{"formula": "Cr3VSi4", "sg": "R3", "xc": "DFT (PBEsol)", "formation enthalpy [eV/atom]": -0.40}
{"formula": "Ti₃VSi₄", "sg": "Pmmm, #47", "xc": "TPSS", "density of states N(E) averaged over approximately E_F ± 0.2 eV [states/eV per atom]": 0.637}